Calculated properties

| Compound | System | Functional | Remark | Result |
|---|---|---|---|---|
| bare Ti(0001) slab | Cl atom (in Cl4Mo; bonded to Mo, and to 3 Ti of the surface; one of 3 alike) of the adsorbed product of the step MoCl5 → MoCl4* + Cl*, adsorbed at an areal density of 0.84/nm² | r²SCAN+rVV10 | the product may have lower forms | length of the Cl–Mo bond 2.57 angstrom; smallest r(Cl–Ti) to a substrate atom 2.52 angstrom; d_max(Cl–Ti_surf) 2.63 angstrom; vertical distance above the highest heavy atom of the adsorbate-free surface 1.8 angstrom |
| bare wurtzite ZnO(10-10) | Cl atom (bonded to Mo, and to Zn of the surface) of intact adsorbed MoO2Cl2, coverage 0.75 per nm² | r²SCAN+rVV10 | partly dissociated, with a bond stretched by over 18%; at best metastable, as a reacted form is lower | length of the Cl–Mo bond 2.73 angstrom; bond length between adsorbate Cl and surface Zn 2.25 angstrom; vertical distance above the highest heavy atom of the adsorbate-free surface 2.0 angstrom |